- hydroxylated m-HfO2(-111) with 2.3 terminal and 2.3 bridging OH groups per nm², band of the C-H stretch of CH2 bonded to C and Ga (the lower in wavenumber of 2 such; one mode per cell) at the reacting site after the step O-H* + GaEt3 → O-GaEt2* + C2H6, 1.3 nm² surface cell: r2SCAN+rVV10 (remark: the product may have lower forms) mean bond length ⟨r⟩ of the stretching bonds 1.104 angstrom, axial component of the bond's Cartesian interatomic force constant 27.0 eV/Å²
- α-cristobalite SiO2(101) slab bearing 4.9 single silanols (≡Si-OH) per square nanometer of surface, band of the symmetric Hf-O stretch of O bonded to two Hf (mixed with the symmetric Hf-O stretch of OH bonded to two Hf; one mode per cell) at the reacting site after the step Hf-O-H* + HfCl4 → Hf-O-HfCl3* + HCl (earlier: HfCl4 binds at O-H and loses Cl as HCl, then H2O replaces the grafted group's Cl with OH, releasing HCl (three times)), 1.6 nm² surface cell: rev-vdW-DF2 (remark: the product may have lower forms) mean bond length ⟨r⟩ of the stretching bonds 1.963 angstrom
- Si(100)-(2×1), with one H on each dimer atom, band of the C-H stretch of CH bonded to two C (2 modes per cell) at the reacting site after the step Si-H* + Ir(acac)3 → Si-Ir(acac)2* + Hacac, 1.2 nm² cell: GGA-PBEsol (remark: the product may have lower forms) mean bond length ⟨r⟩ of the stretching bonds 1.094 angstrom
- Ru(0001)-(2×2)-O (hcp hollow, 1/4 ML), band of the antisymmetric C-H stretch of CH3 bonded to N (the higher in wavenumber of 2 such; 9 modes per cell) at the reacting site after the step Ti(NMe2)4 → Ti(NMe2)3* + NMe2*, 1.0 nm² surface cell: rev-vdW-DF2 (remark: the product may have lower forms) mean bond length ⟨r⟩ of the stretching bonds 1.104 angstrom
- bare Mo(110), band of the symmetric Mo-N stretch of N bonded to two C and two Mo (mixed with the motion of the slab's own bonds; one mode per cell) at the reacting site before the step NMe2* + H* → HNMe2 (earlier: HNMe2 dissociates at a bond to H), 1.1 nm² cell: GGA-PBEsol mean bond length ⟨r⟩ of the stretching bonds 2.181 angstrom
- a-InGaZnO4 terminated by OH at an areal density of 6.9 nm⁻², band of the Hf-O stretch of O bonded to Ga and Hf (mixed with the Ga-O stretch of O bonded to Ga and Hf; one mode per cell) at the reacting site after the step O-H* + HfCl4 → O-HfCl3* + HCl, 1.2 nm² surface cell: rev-vdW-DF2 (remark: one small patch, and a learned potential made the glass; the product may have lower forms) mean bond length ⟨r⟩ of the stretching bonds 1.877 angstrom
- bare Ir(111), band of the antisymmetric C-H stretch of CH3 bonded to N (2 modes per cell) at the reacting site before the step NMe2* + H* → HNMe2 (earlier: HNMe2 dissociates at a bond to H), 1.0 nm² cell: GGA-PBEsol mean bond length ⟨r⟩ of the stretching bonds 1.106 angstrom
- amorphous Si3N4 with 4.3 NH2/nm² and 4.3 NH/nm², band of the Si-N stretch of NH bonded to two Si (mixed with the Si-N stretch of NH2 bonded to Si; one mode per cell) at the reacting site before the step N-H* + Hf(NMe2)4 → N-Hf(NMe2)3* + HNMe2, 1.2 nm² surface cell: r2SCAN+rVV10 (remark: one small patch, and a learned potential made the glass) mean bond length ⟨r⟩ of the stretching bonds 1.710 angstrom, axial component of the bond's Cartesian interatomic force constant 21.1 eV/Å², relative weight of the specified vibration in the band 57 %